compound	space group	case	functional	average volume per atom [Å³/atom]
Fe7Al2	P-3m1	at 9 GPa	hybrid DFT (HSE06)	11.9
CuLi4NBr2	Immm	-	DFT (r2SCAN)	17.2